[r²SCAN] strontium indium niobium oxide (Sr2InNbO6) (space group C2/m): shear modulus = 70.1 GPa, Young's modulus = 183 GPa, transverse contraction ratio = 0.31, crystal density = 5.91 g cm⁻³, B = 158 GPa, universal anisotropy index A^U = 0.26